SnSiGe2 [I-42d], +3% biaxial strain in the (001) plane, other dimensions held; DFT (PBEsol); E_strained − E_unstrained 18.58 meV atom⁻¹; ⟨σ∥⟩ (tension positive) 3.886 GPa